An O atom (of a hydroxyl; neighbours Ga at 1.86 Å (which has 4 O), Zn at 2.00 Å (4 O); H at 0.975 Å; 0.97 Å from the defect) at interstitial H (charge +1; as a hydroxyl; nearest metals Ga at 2.4 Å, Zn at 2.4 Å, Ga at 2.9 Å, Zn at 3.0 Å and In at 3.3 Å) in a-InGaZnO (In:Ga:Zn = 2:1:2) was studied in r2SCAN (remark: not checked against measurements; a learned potential made the glass; without the cell's charged background, about 0.2 eV higher per unit of positive charge; with the core hole its sign may differ), where its initial-state O 1s binding-energy shift (relative to its element's mean in the defect-free film) equals 1.23 eV and its initial-state O 1s binding-energy shift (relative to the same atom without the defect) equals 1.10 eV. an isolated Mn adatom at the B-type step (triangular microfacet) on Hf(0001) was studied in PBEsol (remark: the same calculation in r2SCAN+rVV10 missed its lab check on barriers; functionals disagree on its spin), where its hopping barrier on the upper terrace equals 0.062 eV, its hopping barrier along the step's foot equals 0.047 eV, its barrier for descending the step by a hop, from its upper edge equals 1.012 eV, its Ehrlich-Schwoebel barrier by a hop (descent saddle less terrace saddle) equals 0.991 eV, its barrier for descending the step by exchange, from its upper edge equals 0.316 eV and its Ehrlich-Schwoebel barrier by exchange (descent saddle less terrace saddle) equals 0.294 eV. Within LAK on r2SCAN geometries, an O atom (bonded to 3 Ga; 2.51 Å from the defect) at an O vacancy (charge +2; the missing O was bonded to 3 Ga; nearest metals Ga at 2.2 Å, Ga at 2.3 Å, Ga at 2.4 Å, Ga at 2.9 Å and Ga at 3.3 Å) in amorphous ternary oxide containing gallium and zinc in a mole ratio of 5 to 1 (remark: such values missed their lab check; a learned potential made the glass) is found to have a quadrupole coupling C_Q of ¹⁷O of 5.91 MHz. Mn on Ga's site in zinc-blende GaSb in F-43m (charge -1, 5 unpaired electrons, no free-carrier scattering) was studied in PBEsol (partly with r2SCAN force constants) + T-matrix and Boltzmann transport (remark: the same calculation in r2SCAN missed its lab check on dopants that give free carriers; the defect's scattering is probably a little low; leaves out scattering by the defect's spin or reorientation; the host's gap nearly or wholly closes in this functional), where its threshold defect concentration (lowering the lattice thermal conductivity at 300 K by 10%) equals 8.6e+18 cm⁻³ and its threshold defect concentration (lowering the lattice thermal conductivity at 300 K by 50%) equals 1.6e+20 cm⁻³. Within r2SCAN+rVV10 on rescaled rev-vdW-DF2 geometries, a single niobium solute atom on a substitutional site 4.4 Å below the (10-11) surface of ruthenium (remark: the same calculation in rev-vdW-DF2 missed its lab check on pure metals) is found to have a substitution energy (Nb taken from solid Nb, Ru returned to solid Ru) of -0.65 eV. Within ωB97M-V/SMD//B3LYP-D4, the aqueous cleavage of the In-O bond of In(OH)2(H2O)-OSn(OH)3 (a cluster model of an oxide of In, Ga, Zn or Sn, such as IGZO or ITO) by oxalic acid (3 additional explicit H₂O, etchant at 1 mol L⁻¹, path starting with binding of the new group at the metal center) (remark: this method missed its lab check; a lower path may exist; the metal has fewer neighbors than in many solids, so may react far more easily than its film; the metal may hold too few waters; ωB97M-V's barriers on metals are below measured ones; forms with a further bridge, which can be much lower, were left out) is found to have a gas-phase electronic part of the Gibbs energy barrier at 25 °C of -41.2 kJ/mol, a continuum solvation part of the Gibbs energy barrier at 25 °C of 176.4 kJ/mol, a zero-point part of the Gibbs energy barrier at 25 °C of -1.4 kJ/mol and a thermal enthalpy part of the Gibbs energy barrier at 25 °C of -0.3 kJ/mol. Within RPBE at r2SCAN's lattice, interstitial H in alpha-SnO in P4/nmm (charge +1, C1 but nearly Cs symmetry, local vibrational mode: the 2nd highest of 3, a bend or wag of H across its bond to O) (remark: the structure may be metastable in r2SCAN) is found to have a harmonic wavenumber of 994 cm-1. Within RPBE-D3//r2SCAN+rVV10, AlEt3 adsorbed on bare bixbyite In2O3(111) (associative (non-dissociative) adsorption at 0.56 nm⁻²) (remark: not checked against measurements; counts from the monomer, though the vapour can be largely dimers; at best metastable, as a reacted form is lower in r2SCAN+rVV10) is found to have an adsorption energy (negative if bound) of -1.88 eV. Within r2SCAN, a freestanding 1.12-nm-thick (110)-oriented thin film of W in #229 (thickness: 5 atomic layers, top-side adsorbate: ordered F at 7 atoms/nm², temperature: 300 K, transport direction: [001]) (remark: not checked against measurements) is found to have a ballistic conductance per width of 13.7 G₀/nm, a ballistic conductance per cross-sectional area of 0.945 ×10¹⁵ S/m², a ratio to the bulk's ballistic conductance per area of 1.08, a ratio to the bulk's conductivity (at the same constant relaxation time) of 0.830 and a ratio to the clean film's ballistic conductance (along the same crystal direction) of 0.775. Within LAK on r2SCAN geometries, a Zn atom (with a share of the trapped electrons; neighbours O at 1.92 and 2.15 Å; nearest metal Zn at 2.45 Å; 2.73 Å from the defect) at interstitial H (charge -1; as a hydroxyl; nearest metals Ga at 2.4 Å, Zn at 2.6 Å, Zn at 2.7 Å, Zn at 2.8 Å and Zn at 2.8 Å) in amorphous Ga-Zn oxide (Ga:Zn = 1:5) (remark: such values missed their lab check; a learned potential made the glass; metals trap two of the electrons, and in HSE06 such forms are almost never as stable as charge +1; includes a lasting rearrangement of the glass; the sign means little, as η is near 1) is found to have a quadrupole coupling C_Q of ⁶⁷Zn of -38.8 MHz and a field-gradient asymmetry η of 0.97. TaCl5 adsorbed on aluminum-terminated Al3Ta(110) after deposition of 17.2 at./nm² of aluminum (surface cell area 1.4 nm²) was studied in rev-vdW-DF2 (remark: an adsorbed state may be short-lived), where its shortest bond from adsorbate Ta to surface Al equals 2.95 Å, its shortest bond from adsorbate Cl to surface Al equals 2.34 Å and its longest Ta-Cl bond length within the adsorbate equals 2.48 Å. Within r2SCAN, an O atom (bonded to 1 In and 2 Ga; 1.57 Å from the defect) at interstitial H (charge +1; as a hydroxyl; nearest metals Ga at 2.3 Å, Ga at 2.4 Å, Ga at 2.7 Å, Ga at 2.8 Å and In at 2.9 Å) in amorphous ternary oxide containing indium and gallium in a mole ratio of 1 to 1 (remark: such values missed their lab check; a learned potential made the glass) is found to have a quadrupole coupling C_Q of ¹⁷O of 3.35 MHz and a field-gradient asymmetry η of 0.34. Within ωB97M-V/SMD//B3LYP-D4, the first intermediate in the aqueous cleavage of the Si-O bond of Si(CF3)(OH)2-OSiH3 (a cluster model of a low-k film or a silane's monolayer) by water (helped by H3PO4) (3 further explicit waters, etchant at 1 mol/L, associative path; at this point: adduct) is found to have a Si-O Wiberg bond order (bond to the leaving group) of 0.71, an intrinsic atomic orbital charge on the central Si of 1.75 e and an intrinsic atomic orbital charge on the leaving O of -1.01 e. Within r2SCAN with HSE06 band edges, a Bi atom occupying an Al lattice site in Al7BN8 in Cm (an ordered alloy, on the 4b site with 4 N neighbours at a mean 1.88 Å, in the growth that favours it most, with chemical potentials relative to the elements of 0 eV for Bi and -2.23 eV for Al) (remark: the host itself is unstable; the chemical potentials are unsure; an unsure finite-size correction; not checked against measurements) is found to have a formation energy with Fermi level at valence band top (charge -4) of 25.34 eV. Co diffusion in the fcc Ir matrix, away from grain boundaries was studied in RPBE (remark: the same calculation in r2SCAN missed its lab check), where its energy of the substitutional Co above the most stable state of Co there equals 0.00 eV and its energy of the pair of substitutional Co and a vacancy on Ir sites above the most stable state of Co there equals 1.58 eV. Within r2SCAN-D4//ωB97X-D3(BJ), the gas-phase dissociation Cu(nacnac)(C2H4) → Cu(C2H4) + nacnac (nacnac: N,N'-dimethyl-2,4-pentanediiminato) (remark: not checked against measurements) is found to have a bond dissociation energy at 0 K of 4.94 eV. Within HSE06 on r2SCAN geometries, an O atom (bonded to 3 Ga; 3.37 Å from the defect) at interstitial H (charge +1; as a hydroxyl; nearest metals Ga at 2.4 Å, Ga at 2.4 Å, Ga at 3.0 Å, Ga at 3.1 Å and In at 3.4 Å) in amorphous ternary oxide containing indium and gallium in a mole ratio of 1 to 2 (remark: such values missed their lab check; a learned potential made the glass) is found to have a quadrupole coupling C_Q of ¹⁷O of 6.55 MHz. the MgCl2 (top)/PtSe2 (bottom) bilayer with antiparallel alignment and AbC BaC stacking (bottom-up stacking notation, uppercase anions, strained into a commensurate 1×1 cell) was studied in rev-vdW-DF2 with spin-orbit coupling (remark: not checked against measurements), where its valence band maximum relative to the vacuum above (at Γ) equals -5.433 eV, its share of the valence band maximum on layer 1 from the bottom equals 100 %, its share of the valence band maximum on layer 2 from the bottom equals 0.00 %, its conduction band minimum relative to the vacuum above (at 0.44 of the way from Γ to M) equals -4.340 eV, its share of the conduction band minimum on layer 1 from the bottom equals 99 % and its share of the conduction band minimum on layer 2 from the bottom equals 1 %. Within r2SCAN+rVV10, the reaction F* + H* → HF(g) (recombinative desorption) at neighbouring atoms of two dimers in one row (Ge-F and Sn-H) on H/Ge(001)-(2×1), H-covered everywhere but the reaction site (2.56 nm² surface cell) is found to have a zero-point correction to the activation barrier of -0.07 eV and a zero-point correction to the reaction energy (to the separated products) of 0.01 eV. Within ωB97X-D3(BJ), the exchange reaction MoH3Cl2(g) + BH3(g) → MoH4Cl(g) + BH2Cl(g) is found to have a Mo-H distance (new bond in the first product) of 1.64 Å, a Mo-H Mayer bond order (new bond in the first product) of 0.92 and a Hirshfeld charge on the Mo in the first product of 0.52 e. Within r2SCAN+rVV10, the band of the antisymmetric deformation of CH3 bonded to O (mixed with the antisymmetric deformation of CH3 bonded to C; umbrella of CH3 bonded to O; 2 modes per cell) at the reacting site after the step Si-H* + Hf(MeCp)2Me(OMe) → Si-Hf(MeCp)2(OMe)* + CH4 on H–Si(100)(2×1) with one Si–H bond per dimer atom (cell area 1.2 nm²) (remark: the product may have lower forms) is found to have a harmonic wavenumber of the band's lowest mode of 1462 cm-1 and a harmonic wavenumber of the band's highest mode of 1476 cm-1. The ligand transfer F* + AlCl(CH3)2 → Cl* + AlF(CH3)2, which hands Cl to a top Zn atom (originally bonded to 5 F; already with 1 Cl in place of as many F) on (110) ZnF2 (1.65 nm² surface cell) was studied in RPBE//r2SCAN+rVV10 (remark: not checked against measurements; other bonds change too; the product has a lower form), where its reaction energy (from the separated reactants to the separated products) equals 0.45 eV and its desorption energy of the gaseous product equals 0.36 eV. Within HSE06, gold at the cadmium position (Au_{Cd}) in Mg3CdTe4 in #215 (chemically ordered alloy) is found to have an emission width at 300 K (electron capture at charge 0) of 0.28 eV. the third transition state in the aqueous oxidation of the Si-P bond of Si(OH)3-PH2 (a cluster model of phosphorus-doped silicon) by peracetic acid (3 further explicit waters, etchant at 1 mol/L, multistep oxidation; at this point: Si-P breaks and 4 H transfers) was studied in ωB97M-V/SMD//B3LYP-D4, where its Si-P Wiberg bond order (bond to the leaving group) equals 0.56, its intrinsic atomic orbital charge on the central Si equals 1.72 e and its intrinsic atomic orbital charge on the leaving P equals 0.81 e. Within r2SCAN, magnesium at the carbon position (Mg_{C}) in 3C-SiC (neutral, Mg relaxed off-center, resembling a vacancy-interstitial pair) is found to have a distance from Mg to C (the 3 nearest C among the neighbors of Mg and of its starting site) of 2.11 Å, a stretching force constant between Mg and C (the 3 nearest C among the neighbors of Mg and of its starting site) of 5.3 eV/Å², a distance from Mg to Si (the 3 nearest Si among the neighbors of Mg and of its starting site) of 2.27 Å, a stretching force constant between Mg and Si (the 3 nearest Si among the neighbors of Mg and of its starting site) of 11.7 eV/Å², a distance from Mg to Si (the 4th nearest Si among the neighbors of Mg and of its starting site) of 2.76 Å and a stretching force constant between Mg and Si (the 4th nearest Si among the neighbors of Mg and of its starting site) of 2.1 eV/Å². Within r2SCAN+rVV10, a loss peak (mostly the antisymmetric C-H stretch of CH3 bonded to C) in the infrared difference spectrum (after less before, reacting groups only, field normal to the surface, 20 cm-1 line width) of the step O-H* + O-Si(nPr)Cl2* → (O)2Si(nPr)Cl* + HCl (earlier: Si(nPr)Cl3 binds at O-H and loses Cl as HCl) on amorphous SiO2 with 4.1 OH per nm² (1.5 nm² cell) (remark: not checked against measurements; one small patch, and a learned potential made the glass; the product may have lower forms) is found to have an infrared intensity lost (per cell, as that of one line of the same height) of 5.9 km/mol. Within r2SCAN, polar orthorhombic (Pca21) ZrO2 with Ga on 3.12% of the cation sites and V on 3.12% of the cation sites (stress-free, one quasi-random Zr30GaVO64 cell, uniform polarization reversal with the polar and spacer layers swapping roles) (remark: the same calculation in r2SCAN+rVV10 missed its lab check; real films switch at far lower fields) is found to have an intrinsic coercive field from the path's steepest slope (forward) of 5.7 MV/cm and an intrinsic coercive field from the path's steepest slope (backward) of 5.9 MV/cm. A nitrogen–gallium defect pair (N_{As}–Ga_{As}) in cubic GaAs (charge -1, spin 1/2, about C1 symmetry, nucleus: Ga with 4 Ga at 2.38 to 2.50 Å, part of the defect and with the most spin) was studied in DD-PBE0 on HSE06 geometries, where its net spin on the atom (in its Voronoi cell) equals 0.220 electrons. Within r2SCAN on r2SCAN+rVV10 geometries, a free-standing (010) film of 6 cation layers cut from polar orthorhombic (Pca21) HfO2 (polar axis c, with 2 HCl taken up on each face per 26 Å² cell) (remark: not checked against measurements; the bare film is only metastable) is found to have an energy change from the bare film (per HCl taken up, negative if favorable) of -1.885 eV. Within HISS, oxygen vacancy (V_O) close to the interface between amorphous SiO2 and amorphous InGaZnO4 (5.6 Å deep in a-SiO2, measured from interface 2) (remark: one site in one model; shallow levels aren't counted) is found to have a stable charge with the Fermi level at the VBM of amorphous InGaZnO4 of 2 e and a stable charge with the Fermi level at the CBM of amorphous InGaZnO4 of 0.00 e. Rhenium at the gallium position (Re_{Ga}) in monoclinic Ga2O3 (charge +3, spin 1/2, on the Ga site with 6 O at a mean 2.00 Å, about Cs symmetry, nucleus: Ga with 4 O at 1.81 to 1.92 Å, 3.42 Å from the atom with the most spin, mean of 2 alike) was studied in PBEsol on HSE06 geometries, where its quadrupole coupling eQVzz/h of ⁶⁹Ga equals 34.9 MHz and its net spin on the atom (in its Voronoi cell) equals 0.009 electrons. Within ωB97X-D3(BJ), the exchange reaction Nb(CH3O)5(g) + Zn(C2H5)2(g) → Nb(C2H5)(CH3O)4(g) + Zn(C2H5)(CH3O)(g) is found to have a Nb-O distance (reacting bond in the first reactant) of 1.90 Å, a Nb-O Mayer bond order (reacting bond in the first reactant) of 0.96, a Hirshfeld charge on the Nb in the first reactant of 1.00 e, a Zn-C distance (reacting bond in the second reactant) of 1.96 Å, a Zn-C Mayer bond order (reacting bond in the second reactant) of 0.97 and a Hirshfeld charge on the Zn in the second reactant of 0.48 e.